{"compound": "Pb3Sn2S3Se2", "space_group": "R3m", "system": "at 0.5 GPa", "method": "revPBE0+SOC", "calculated bandgap energy [eV]": 1.19}
{"compound": "AuAsO4", "space_group": "C2/c", "system": "on the lattice of AuPO4", "method": "r²SCANh", "calculated smallest valence-to-conduction band gap at the same k-point [eV]": 3.389}